Simulation summary

AlNNiO (P4/nmm)
functional: DFT (PBEsol)
cell parameter a: 3.545 Å
length of lattice vector c: 6.634 Å
density ρ: 4.608 g/cm3
average nearest-neighbor distance: 1.871 Å
shortest nearest-neighbor distance: 1.816 Å

C₃N₄Ti₈ (C2/m)
functional: DFT (r2SCAN)
cell parameter a: 8.526 Å
unit cell dimension b: 8.538 Å
length of lattice vector c: 6.026 Å

Hf₅Rh₄Zn intermetallic (P4/mmm), niobium-on-hafnium substitution (site 1 of 3), 1/20 substitution
functional: DFT (r2SCAN)
cell parameter a: 3.322 Å
length of lattice vector c: 15.62 Å
average distance from the dopant site to its 14 nearest neighbors: 3.010 Å
atomic volume change ΔΩ/Ω0: -0.364 %

orthorhombic LaGaO3 (Pnma)
functional: hybrid DFT (HSE06)
cell parameter a: 5.507 Å
unit cell dimension b: 7.782 Å
length of lattice vector c: 5.504 Å
expt.: a = 3.875 Å (perovskite, on the paper's own axes)